a 5-atom Mg cluster on α-cristobalite SiO2(101) with 2.4 OSiMe3 and 2.4 OH per nm², lowest form found, unreacted with the surface; DFT (PBEsol) (remark: the same calculation in r2SCAN+rVV10 missed its lab check; may include a change of the surface itself; an atom lies within the surface; rests on an intact structure that is metastable against reacting with the surface); energy per atom above the bulk-metal reference: 1.20 eV; cohesive energy per atom of the adsorbed cluster, including its bonding to the surface, vs. free atoms (positive = bound): 0.52 eV; energy required to break up into separate 3- and 2-atom clusters on the surface: 1.14 eV
a 2-atom Pd cluster on β-Si3N4(10-10) with 4.5 NH2 and 4.5 NH per nm², lowest form found, unreacted with the surface; r2SCAN+rVV10 (remark: this method missed its lab check; this method wrongly makes the bulk metal magnetic); energy per atom above the bulk-metal reference: 2.31 eV